First-principles data

| crystal | symmetry | system | method | remark | result |
|---|---|---|---|---|---|
| orthorhombic Ti4Ni2P3 | No. 38 | - | DFT-PBEsol | - | density of states within about 0.2 eV of the Fermi level 0.537 states/eV per atom; shear modulus (Hill average) 111.0 GPa; Young's modulus (Hill average) 279.7 GPa; Poisson's ratio (Hill average) 0.260; longitudinal speed of sound in a polycrystal 7.689 km/s; transverse speed of sound in a polycrystal 4.381 km/s |
| cubic ScNiSn | No. 216 | (110)-oriented surface, 8.6 Å film | DFT (r2SCAN) | - | density of states within about 0.2 eV of the Fermi level 0.642 states/eV per atom |
| tetragonal Fe3RhCo2 | No. 123 | (110)-oriented surface, 8.1 Å film | DFT-PBEsol | - | density of states within about 0.2 eV of the Fermi level 0.708 states/eV per atom; spin polarisation near the Fermi level -55.97 %; largest spin moment on one atom 3.063 μB |
| orthorhombic Sc3GaO | No. 63 | (110)-oriented surface, 12.7 Å film | hybrid DFT (HSE06) | - | density of states within about 0.2 eV of the Fermi level 0.484 states/eV per atom |
| IrPt3 | P4/nmm | (100) surface, 5.5 Å film | HSEsol | doubtful | density of states within about 0.2 eV of the Fermi level 0.946 states/eV per atom |
| tetragonal MnFe3CoNi | No. 99 | (110)-oriented surface, 3.5 Å film | DFT (r2SCAN) | - | density of states within about 0.2 eV of the Fermi level 0.717 states/eV per atom; largest spin moment on one atom 3.901 μB |
| orthorhombic TiPSe | No. 71 | (001)-oriented surface, 12.0 Å film | v2-sregTM | - | density of states within about 0.2 eV of the Fermi level 0.442 states/eV per atom |
| Ir3Zn2 | R-3m | (10-11) surface, 7.1 Å film | optB88-vdW | - | density of states within about 0.2 eV of the Fermi level 0.931 states/eV per atom |
| orthorhombic La3PSe2 | No. 71 | - | HSEsol | - | density of states within about 0.2 eV of the Fermi level 0.360 states/eV per atom |
| tetragonal MgPt8 | No. 139 | (110)-oriented surface, 5.9 Å film | hybrid DFT (HSE06) | - | density of states within about 0.2 eV of the Fermi level 0.646 states/eV per atom |
| monoclinic RhAu3Cu4 | No. 12 | (100)-oriented surface, 10.0 Å film | r2SCAN+SOC | - | density of states within about 0.2 eV of the Fermi level 0.395 states/eV per atom |
| cubic SrTl3 | No. 221 | (111)-oriented surface, 16.9 Å film | DFT (r2SCAN) | doubtful: the cells may differ in a second way, such as a distortion that only some of them made, so their differences needn't come from the stated change | density of states within about 0.2 eV of the Fermi level 0.616 states/eV per atom |
| rhombohedral NiCuSn6 | No. 148 | (10-10)-oriented surface, 8.9 Å film | DFT (LDA) | doubtful: the cells may differ in a second way, such as a distortion that only some of them made, so their differences needn't come from the stated change | density of states within about 0.2 eV of the Fermi level 0.467 states/eV per atom |
| TiMoN | P4/nmm | (100) surface, 7.6 Å film | DFT (r2SCAN) | - | density of states within about 0.2 eV of the Fermi level 0.659 states/eV per atom |
| orthorhombic ordered CdS0.6Se0.4 | No. 71 | (100)-oriented surface, 5.8 Å film | DFT (LDA) | - | density of states within about 0.2 eV of the Fermi level 0.420 states/eV per atom |
| monoclinic Y2ZnSn | No. 11 | (001)-oriented surface, 7.9 Å film | r2SCAN+rVV10 | - | density of states within about 0.2 eV of the Fermi level 1.175 states/eV per atom |
| La2Pt3NiIn2 | P3m1 | - | r2SCAN+rVV10 | - | density of states within about 0.2 eV of the Fermi level 0.491 states/eV per atom |
| Fe2CoPdNi2 | - | (100)-oriented slab, about 11 Å thick (on the ordered crystal's own axes) | hybrid DFT (HSE06) | - | density of states within about 0.2 eV of the Fermi level 0.316 states/eV per atom; spin polarisation near the Fermi level -30.14 %; largest spin moment on one atom 3.388 μB |
| tetragonal Mg5Sc4 | No. 139 | (101)-oriented surface, 8.4 Å film | DFT-PBEsol | - | density of states within about 0.2 eV of the Fermi level 1.637 states/eV per atom |
| rhombohedral Rh4Co | No. 166 | (10-11)-oriented surface, 4.6 Å film | DFT-PBEsol | - | density of states within about 0.2 eV of the Fermi level 1.661 states/eV per atom; spin polarisation near the Fermi level -16.90 %; largest spin moment on one atom 1.875 μB |
| monoclinic Ni3Cu7 | No. 12 | - | DFT-PBEsol | - | density of states within about 0.2 eV of the Fermi level 0.622 states/eV per atom |
| Ru4IrNiAl4 | P4mm | (110) surface, 8.3 Å film | DFT-PBEsol | - | density of states within about 0.2 eV of the Fermi level 0.989 states/eV per atom |
| YbRu2Si2 | - | (100)-oriented slab, about 8 Å thick | DFT (r2SCAN) | - | density of states within about 0.2 eV of the Fermi level 0.486 states/eV per atom |
| tetragonal ScCoFeGe2 | No. 119 | - | hybrid DFT (HSE06) | - | density of states within about 0.2 eV of the Fermi level 0.348 states/eV per atom |